Calculated properties

Li-Ir compound Li2Ir (P-3m1), face: (0 0 1)
functional: r2SCAN, with faces that a learned potential relaxed and DFT didn't
formation energy of a 5 nm nanoparticle from MLIP-relaxed slabs (no DFT relaxation): -0.031 eV atom⁻¹

SnTa2O6 (tin tantalum oxide) (P-1)
functional: r2SCAN, with faces that a learned potential relaxed and DFT didn't
formation energy of a 5 nm nanoparticle from MLIP-relaxed slabs (no DFT relaxation): -2.597 eV atom⁻¹

Sc2B2Bi (P-6m2)
functional: r2SCAN, with faces that a learned potential relaxed and DFT didn't
formation energy of a 5 nm nanoparticle from MLIP-relaxed slabs (no DFT relaxation): -0.534 eV atom⁻¹

Hg9Te (R3m)
functional: r2SCAN+rVV10, with faces that a learned potential relaxed and DFT didn't
formation energy of a 5 nm nanoparticle from MLIP-relaxed slabs (no DFT relaxation): 0.098 eV atom⁻¹

Ba3Ru8O24 (barium ruthenium oxide) (P2/m)
functional: r2SCAN, with faces that a learned potential relaxed and DFT didn't
formation energy of a 5 nm nanoparticle from MLIP-relaxed slabs (no DFT relaxation): -1.386 eV atom⁻¹

CsZr2BTe2 (P-3m1)
functional: r2SCAN+rVV10, with faces that a learned potential relaxed and DFT didn't
formation energy of a 5 nm nanoparticle from MLIP-relaxed slabs (no DFT relaxation): -0.825 eV atom⁻¹

Ti4Ge4Sb3Te (P4/nmm)
functional: r2SCAN+rVV10, with faces that a learned potential relaxed and DFT didn't
formation energy of a 5 nm nanoparticle from MLIP-relaxed slabs (no DFT relaxation): -0.379 eV atom⁻¹

K3Mo4O12 (potassium molybdenum oxide) (R-3)
functional: r2SCAN+U, with faces that a learned potential relaxed and DFT didn't
formation energy of a 5 nm nanoparticle from MLIP-relaxed slabs (no DFT relaxation): -2.059 eV atom⁻¹

Mg3Si2Te6 (P-31c)
functional: r2SCAN+rVV10, with faces that a learned potential relaxed and DFT didn't
formation energy of a 5 nm nanoparticle from MLIP-relaxed slabs (no DFT relaxation): -0.513 eV atom⁻¹

Ba5Ti4O11(O2)2 (C2/m)
functional: r2SCAN+rVV10, with faces that a learned potential relaxed and DFT didn't
formation energy of a 5 nm nanoparticle from MLIP-relaxed slabs (no DFT relaxation): -3.031 eV atom⁻¹

Fe4NiSb4 (iron nickel antimonide) (I4/m)
functional: r2SCAN, with faces that a learned potential relaxed and DFT didn't
formation energy of a 5 nm nanoparticle from MLIP-relaxed slabs (no DFT relaxation): 0.200 eV atom⁻¹

galena (PbS) (Fm-3m)
functional: rev-vdW-DF2, with faces that a learned potential relaxed and DFT didn't
formation energy of a 5 nm nanoparticle from MLIP-relaxed slabs (no DFT relaxation): -0.512 eV atom⁻¹

KSi25P5 (Imm2)
functional: r2SCAN+rVV10, with faces that a learned potential relaxed and DFT didn't
formation energy of a 5 nm nanoparticle from MLIP-relaxed slabs (no DFT relaxation): 0.086 eV atom⁻¹

NaLiZnB2O5 (P-1)
functional: r2SCAN, with faces that a learned potential relaxed and DFT didn't
formation energy of a 5 nm nanoparticle from MLIP-relaxed slabs (no DFT relaxation): -2.242 eV atom⁻¹

Ca8Sb5O2I (I422), face: (0 0 1)
functional: r2SCAN, with faces that a learned potential relaxed and DFT didn't
formation energy of a 5 nm nanoparticle from MLIP-relaxed slabs (no DFT relaxation): -1.464 eV atom⁻¹

Sc2Fe2I (scandium iron iodide) (P6_3/mmc), face: (0 0 1)
functional: r2SCAN, with faces that a learned potential relaxed and DFT didn't
formation energy of a 5 nm nanoparticle from MLIP-relaxed slabs (no DFT relaxation): -0.166 eV atom⁻¹

Be8Se9 (beryllium selenide) (C2)
functional: r2SCAN+rVV10, with faces that a learned potential relaxed and DFT didn't
formation energy of a 5 nm nanoparticle from MLIP-relaxed slabs (no DFT relaxation): -0.771 eV atom⁻¹

2H-MoS2 (P6_3/mmc)
functional: r2SCAN+D4, with faces that a learned potential relaxed and DFT didn't
formation energy of a 5 nm nanoparticle from MLIP-relaxed slabs (no DFT relaxation): -0.860 eV atom⁻¹

bixbyite Al2O3 (Ia-3), face: (1 1 0)
functional: r2SCAN, with faces that a learned potential relaxed and DFT didn't
formation energy of a 5 nm nanoparticle from MLIP-relaxed slabs (no DFT relaxation): -3.162 eV atom⁻¹

YO(OH) (P2_1/m)
functional: r2SCAN, with faces that a learned potential relaxed and DFT didn't
formation energy of a 5 nm nanoparticle from MLIP-relaxed slabs (no DFT relaxation): -2.795 eV atom⁻¹

Sc5Mg2Hf2Ga4B16 (P-6m2)
functional: r2SCAN, with faces that a learned potential relaxed and DFT didn't
formation energy of a 5 nm nanoparticle from MLIP-relaxed slabs (no DFT relaxation): -0.543 eV atom⁻¹

K3CuF6 (potassium copper fluoride) (P2_1/c)
functional: r2SCAN, with faces that a learned potential relaxed and DFT didn't
formation energy of a 5 nm nanoparticle from MLIP-relaxed slabs (no DFT relaxation): -2.512 eV atom⁻¹

KCa2La2Fe2TiSbO12 (P-1)
functional: r2SCAN, with faces that a learned potential relaxed and DFT didn't
formation energy of a 5 nm nanoparticle from MLIP-relaxed slabs (no DFT relaxation): -2.675 eV atom⁻¹

LiZnTlGeP4 (I-4), face: (0 0 1)
functional: r2SCAN, with faces that a learned potential relaxed and DFT didn't
formation energy of a 5 nm nanoparticle from MLIP-relaxed slabs (no DFT relaxation): -0.127 eV atom⁻¹

CsCo6Ge8 (P6/mmm)
functional: r2SCAN, with faces that a learned potential relaxed and DFT didn't
formation energy of a 5 nm nanoparticle from MLIP-relaxed slabs (no DFT relaxation): 0.097 eV atom⁻¹

KTa3InSb4 (potassium tantalum indium antimonide) (P6/mmm)
functional: r2SCAN, with faces that a learned potential relaxed and DFT didn't
formation energy of a 5 nm nanoparticle from MLIP-relaxed slabs (no DFT relaxation): -0.073 eV atom⁻¹

Zr-Re-Ga compound ZrRe24Ga4 (I-43m), face: (1 0 0)
functional: r2SCAN, with faces that a learned potential relaxed and DFT didn't
formation energy of a 5 nm nanoparticle from MLIP-relaxed slabs (no DFT relaxation): 0.344 eV atom⁻¹

LaCuSe2 (lanthanum copper selenide) (P2_1/c)
functional: r2SCAN, with faces that a learned potential relaxed and DFT didn't
formation energy of a 5 nm nanoparticle from MLIP-relaxed slabs (no DFT relaxation): -1.421 eV atom⁻¹

CsBiO3 (cesium bismuth oxide) (P6_3/mmc)
functional: r2SCAN, with faces that a learned potential relaxed and DFT didn't
formation energy of a 5 nm nanoparticle from MLIP-relaxed slabs (no DFT relaxation): -1.075 eV atom⁻¹

CsTi2Nb4Sb6 (cesium titanium niobium antimonide) (C2/m)
functional: r2SCAN+rVV10, with faces that a learned potential relaxed and DFT didn't
formation energy of a 5 nm nanoparticle from MLIP-relaxed slabs (no DFT relaxation): -0.261 eV atom⁻¹

CrSb2O6 (C2/c)
functional: r2SCAN+U, with faces that a learned potential relaxed and DFT didn't
formation energy of a 5 nm nanoparticle from MLIP-relaxed slabs (no DFT relaxation): -1.711 eV atom⁻¹

TiVO4 (titanium vanadium oxide) (P4_2/m)
functional: r2SCAN, with faces that a learned potential relaxed and DFT didn't
formation energy of a 5 nm nanoparticle from MLIP-relaxed slabs (no DFT relaxation): -2.837 eV atom⁻¹